Compound  Space group  System  Theory  Lowest phonon frequency (over a small supercell's wavevectors without the translations, negative if imaginary, at 7% shear strain) [THz]
BN  P6_3/mmc, hexagonal  layered hexagonal polymorph, sheared along [1-100] on (0001) planes, other stresses relaxed  r²SCAN+rVV10  1.31